First-principles data

With PET-MAD-S 1.6 (machine-learned potential), we obtain for tetragonal ordered Cd0.5Hg0.25Zn0.25Te (space group No. 115) an elastic stiffness coefficient c44 of 21.36 GPa, a ν_VRH of 0.333, a polycrystalline longitudinal sound velocity of 3.132 km/s, a shear sound speed (polycrystalline) of 1.569 km/s and a Debye temperature from elastic constants of 162.5 K.
With PET-MAD-S 1.6 (machine-learned potential), we obtain for rhombohedral TiLaN2 (space group No. 166) an elastic stiffness coefficient c44 of 134.1 GPa, a ν_VRH of 0.228, a polycrystalline longitudinal sound velocity of 7.016 km/s, a shear sound speed (polycrystalline) of 4.166 km/s and a Debye temperature from elastic constants of 584.4 K.
With PET-OMat-S+D3(BJ) (machine-learned potential), we obtain for tetragonal calcium silicon nitride (space group No. 122) an elastic stiffness coefficient c44 of 109.4 GPa, a ν_VRH of 0.278, a polycrystalline longitudinal sound velocity of 8.340 km/s, a shear sound speed (polycrystalline) of 4.626 km/s and a Debye temperature from elastic constants of 671.6 K.
With MACE-MPA-0 (machine-learned potential), we obtain for tetragonal Ir6RuHf (space group No. 123) an elastic stiffness coefficient c44 of 218.1 GPa, a ν_VRH of 0.267, a polycrystalline longitudinal sound velocity of 5.327 km/s, a shear sound speed (polycrystalline) of 3.004 km/s and a Debye temperature from elastic constants of 403.7 K.